First-principles data

A Ga atom (neighbours O at 1.79, 1.82, 1.94 and 2.06 Å; nearest metal Ga at 2.90 Å; 2.28 Å from the defect) at an O vacancy (charge +2; the missing O was bonded to 2 Ga and 1 Zn; nearest metals Zn at 1.6 Å, Ga at 2.3 Å, Ga at 2.3 Å, Ga at 2.6 Å and Ga at 3.2 Å) in InGaZnO4 with an amorphous structure was studied in LAK ΔSCF on r²SCAN geometries (remark: not checked against measurements; a learned potential made the glass; without the cell's charged background, about 0.2 eV higher per unit of positive charge), where its core-level Ga 2p binding-energy shift (relative to its element's mean in the defect-free film) equals 0.81 eV. Within r²SCAN ΔSCF, a Ga atom (neighbours O at 1.83, 1.84 and 1.87 Å; H at 1.64 Å; nearest metal Ga at 3.18 Å; 1.64 Å from the defect) at an O vacancy holding one H (charge +1; as H on metal; the missing O was bonded to 2 In and 2 Ga; nearest metals Ga at 1.8 Å, Ga at 2.1 Å, In at 2.5 Å, In at 2.5 Å and Zn at 3.2 Å) in amorphous oxide with a metal composition of In:Ga:Zn = 4:2:3 (remark: not checked against measurements; a learned potential made the glass; without the cell's charged background, about 0.2 eV higher per unit of positive charge) is found to have a core-level Ga 2p binding-energy shift (relative to its element's mean in the defect-free film) of 0.23 eV. Within r²SCAN ΔSCF, a Ga atom (with a share of the trapped electrons; neighbours O at 1.85, 1.91 and 1.99 Å; nearest metal Zn at 2.33 Å; 3.67 Å from the defect) at interstitial H (charge -1; as a hydroxyl; nearest metals Ga at 2.5 Å, Zn at 2.5 Å, Ga at 2.6 Å, In at 3.0 Å and Zn at 3.4 Å) in amorphous oxide with a metal composition of In:Ga:Zn = 1:3:2 (remark: not checked against measurements; a learned potential made the glass; metals trap two of the electrons, and in HSE06 such forms are almost never as stable as charge +1; without the cell's charged background, about 0.2 eV higher per unit of positive charge) is found to have a core-level Ga 2p binding-energy shift (relative to its element's mean in the defect-free film) of -0.96 eV. Within r²SCAN ΔSCF, a Ga atom (neighbours O at 1.88, 1.95, 1.96 and 2.17 Å; H at 1.58 Å; nearest metal Ga at 3.06 Å; 1.58 Å from the defect) at an O vacancy holding one H (charge +1; as H on metal; the missing O was bonded to 1 In and 2 Ga; nearest metals Ga at 1.9 Å, In at 2.5 Å, Ga at 2.9 Å, Ga at 2.9 Å and Ga at 3.3 Å) in amorphous oxide with a metal composition of In:Ga:Zn = 1:4:1 (remark: not checked against measurements; a learned potential made the glass; without the cell's charged background, about 0.2 eV higher per unit of positive charge) is found to have a core-level Ga 2p binding-energy shift (relative to its element's mean in the defect-free film) of -0.29 eV. A Ga atom (with a share of the trapped electrons; neighbours O at 1.88, 1.94, 2.04 and 2.07 Å; nearest metal Ga at 2.60 Å; 1.63 Å from the defect) at an O vacancy (charge 0; the missing O was bonded to 3 Ga; nearest metals Ga at 1.4 Å, Ga at 1.6 Å, Ga at 2.1 Å, Ga at 3.0 Å and Ga at 3.4 Å) in Ga2O3 with an amorphous structure was studied in LAK ΔSCF on r²SCAN geometries (remark: not checked against measurements; a learned potential made the glass), where its core-level Ga 2p binding-energy shift (relative to its element's mean in the defect-free film) equals -0.25 eV. The O vacancy paired with Ga incorporated on the Sn sublattice (V_O–Ga_Sn) in rutile SnO2 (charge +1, atom: Ga with 5 O at 1.84 to 1.98 Å, part of the defect) was studied in r²SCAN ΔSCF (remark: such values missed their lab check, which had only other elements), where its core-level Ga 2p binding-energy shift (relative to Ga on Sn's site at charge -1) equals 0.91 eV, its initial-state part of the Ga 2p shift (relative to Ga on Sn's site at charge -1) equals 0.95 eV and its final-state (screening) part of the Ga 2p shift (relative to Ga on Sn's site at charge -1) equals -0.04 eV. The nearest metal to an H on metal at interstitial H (charge -1) in amorphous Ga-Zn oxide (Ga:Zn = 2:1) was studied in LAK ΔSCF on r²SCAN geometries (remark: not checked against measurements; a learned potential made the glass; without the cell's charged background, about 0.2 eV higher per unit of positive charge; most sites include a lasting rearrangement of the glass; most sites probably have a lower form), where its core-level Ga 2p binding-energy shift (relative to its element's mean in the defect-free film, mean over 4 sites where that is Ga) equals -0.06 eV, its core-level Ga 2p binding-energy shift (relative to its element's mean in the defect-free film, lowest of 4 sites where that is Ga) equals -0.44 eV and its core-level Ga 2p binding-energy shift (relative to its element's mean in the defect-free film, highest of 4 sites where that is Ga) equals 0.22 eV. Within HSE06 ΔSCF on r²SCAN geometries, a Ga atom (neighbours O at 1.82, 1.89 and 1.90 Å; H at 1.55 Å; nearest metal Zn at 2.90 Å; 1.55 Å from the defect) at an O vacancy holding one H (charge +1; as H on metal; the missing O was bonded to 2 Ga and 1 Zn; nearest metals Ga at 1.8 Å, Zn at 2.3 Å, Ga at 2.3 Å, Zn at 3.1 Å and Ga at 3.1 Å) in amorphous oxide with a metal composition of In:Ga:Zn = 1:3:6 (remark: not checked against measurements; a learned potential made the glass; without the cell's charged background, about 0.2 eV higher per unit of positive charge) is found to have a core-level Ga 2p binding-energy shift (relative to its element's mean in the defect-free film) of -0.14 eV. A Ga atom (with a share of the trapped electrons; neighbours O at 1.91, 1.93, 2.06 and 2.23 Å; nearest metal In at 2.68 Å; 1.56 Å from the defect) at an O vacancy (charge 0; the missing O was bonded to 1 In and 2 Ga; nearest metals Ga at 1.6 Å, In at 1.7 Å, Ga at 2.4 Å, Zn at 2.6 Å and In at 3.4 Å) in amorphous oxide with a metal composition of In:Ga:Zn = 3:1:1 was studied in r²SCAN ΔSCF (remark: not checked against measurements; a learned potential made the glass), where its core-level Ga 2p binding-energy shift (relative to its element's mean in the defect-free film) equals 0.01 eV. A Ga atom (bonded to 3 As at 2.39 to 2.42 Å; 3.1 Å from the defect's centre; 6.1 Å into the In0.5Ga0.5As from the interface) at an As vacancy (charge +1; 7.9 Å into the In0.5Ga0.5As from the interface) in a stack of cation-terminated In0.5Ga0.5As(001)/Al2O3 heterostructure was studied in PBEsol ΔSCF on HSE06 geometries (remark: atoms' shifts narrowly missed their lab check; one small model of the interface; the alloy is an ordered stand-in), where its core-level Ga 2p binding-energy shift (relative to the same atom without the defect) equals 0.55 eV, its initial-state part of the Ga 2p shift (relative to the same atom without the defect) equals 0.62 eV and its final-state (screening) part of the Ga 2p shift (relative to the same atom without the defect) equals -0.07 eV. P incorporated on the N sublattice paired with As incorporated on the N sublattice (P_N–As_N) in hexagonal GaN (charge +2, atom: Ga with 2 N at 1.85 Å, 1 P at 2.26 Å, 1 As at 2.33 Å and 1 Ga at 2.70 Å, 2.3 Å from the defect) was studied in PBEsol ΔSCF on r²SCAN geometries (remark: such values missed their lab check, which had only other elements), where its core-level Ga 2p binding-energy shift (relative to the perfect crystal) equals 1.23 eV. A Ga atom (neighbours O at 1.83, 1.84, 1.85 and 1.97 Å; nearest metal In at 2.90 Å) in amorphous In-Ga-Zn oxide (In:Ga:Zn = 2:1:2) (defect-free, quenched sample 3) was studied in LAK ΔSCF on r²SCAN geometries (remark: not checked against measurements; a learned potential made the glass), where its core-level Ga 2p binding-energy shift (relative to its element's mean in the defect-free film) equals -0.18 eV. A Ga atom (with a share of the trapped electrons; neighbours O at 1.89, 1.90 and 1.93 Å; nearest metal In at 2.60 Å; 2.55 Å from the defect) at interstitial H (charge -1; as a hydroxyl; nearest metals Ga at 2.5 Å, In at 2.5 Å, Ga at 2.6 Å, Ga at 3.0 Å and Ga at 3.0 Å) in amorphous oxide with a metal composition of In:Ga:Zn = 2:3:1 was studied in HSE06 ΔSCF on r²SCAN geometries (remark: not checked against measurements; a learned potential made the glass; it may ionize in a larger cell; metals trap two of the electrons, and in HSE06 such forms are almost never as stable as charge +1; without the cell's charged background, about 0.2 eV higher per unit of positive charge), where its core-level Ga 2p binding-energy shift (relative to its element's mean in the defect-free film) equals -0.82 eV. Within r²SCAN ΔSCF, a Ga atom (neighbours O at 1.83, 1.83, 1.90 and 1.93 Å; nearest metal Ga at 2.82 Å; 3.17 Å from the defect) at interstitial H (charge +1; as a hydroxyl; nearest metals Ga at 2.5 Å, Ga at 2.5 Å, Ga at 2.7 Å, Ga at 2.8 Å and Ga at 3.1 Å) in amorphous indium gallium oxide with an atomic In:Ga ratio of 1:5 (remark: not checked against measurements; a learned potential made the glass; without the cell's charged background, about 0.2 eV higher per unit of positive charge) is found to have a core-level Ga 2p binding-energy shift (relative to its element's mean in the defect-free film) of 0.50 eV. A Ga atom (neighbours O at 1.90, 1.92, 1.96 and 1.99 Å; H at 1.74 Å; nearest metal In at 3.07 Å; 1.74 Å from the defect) at an O vacancy holding one H (charge +1; as H on metal; the missing O was bonded to 3 In and 1 Ga; nearest metals Ga at 1.8 Å, In at 2.2 Å, In at 2.3 Å, In at 2.3 Å and In at 3.4 Å) in amorphous oxide with a metal composition of In:Ga:Zn = 5:1:3 was studied in LAK ΔSCF on r²SCAN geometries (remark: not checked against measurements; a learned potential made the glass; without the cell's charged background, about 0.2 eV higher per unit of positive charge), where its core-level Ga 2p binding-energy shift (relative to its element's mean in the defect-free film) equals 0.21 eV. A Ga atom (neighbours O at 1.86, 1.87 and 1.88 Å; H at 1.55 Å; nearest metal Ga at 2.81 Å; 1.55 Å from the defect) at an O vacancy holding one H (charge +1; as H on metal; the missing O was bonded to 3 Ga; nearest metals Ga at 2.0 Å, Ga at 2.4 Å, Ga at 2.5 Å, Ga at 3.1 Å and Zn at 3.5 Å) in amorphous gallium zinc oxide with an atomic Ga:Zn ratio of 5:1 was studied in LAK ΔSCF on r²SCAN geometries (remark: not checked against measurements; a learned potential made the glass; without the cell's charged background, about 0.2 eV higher per unit of positive charge), where its core-level Ga 2p binding-energy shift (relative to its element's mean in the defect-free film) equals -0.13 eV.